With RPBE//rev-vdW-DF2, we obtain for the reaction AlH2F* → AlHF* + H* on Al-terminated Al3Ta(110) (remark: this method puts whole depositions too far uphill) a reaction energy (each species adsorbed separately) of 0.66 eV.
With r²SCAN+rVV10, we obtain for the reaction HfCp(NMe2)3 → Hf(C5H5)(NMe2)2* + NMe2* (HfCp(NMe2)3 = (cyclopentadienyl)tris(dimethylamido)hafnium) at a full inhibitor layer of pyrrole (bound by pyrrole → C4H4N* + ½ H2; 4.0 per nm²) on clean Cu(111) surface (A = 1.48 nm² per cell) (remark: an unconfirmed saddle; the inhibitors move aside, over an unknown barrier) a Bader charge of the reacting Hf atom at the transition state of 2.39 e and a Bader charge of the reacting N atom at the transition state of -1.13 e.
With rev-vdW-DF2, we obtain for *SiH2F → *SiHF + *H over W(110) a Si-H distance in the transition state (breaking bond) of 2.24 Å, a magnitude of the transition state's imaginary frequency (rigid slab) of 433 cm-1 and a net Bader charge on the adsorbate in the transition state of -0.65 e.
Calculations on an O atom (bonded to 1 In, 1 Ga and 2 Zn; 3.10 Å from the defect) at interstitial H (charge +1; as a hydroxyl; nearest metals Ga at 2.3 Å, Ga at 2.5 Å, In at 3.2 Å, Ga at 3.4 Å and In at 3.5 Å) in a-InGaZnO4 (cooling rate 270 K/ps) with r²SCAN (remark: not checked against measurements; a learned potential made the glass; includes a lasting rearrangement of the glass; without the cell's charged background, about 0.2 eV higher per unit of positive charge; with the core hole its sign may differ) yield an initial-state O 1s binding-energy shift (relative to its element's mean in the defect-free film) of 0.31 eV and an initial-state O 1s binding-energy shift (relative to the same atom without the defect) of 0.10 eV.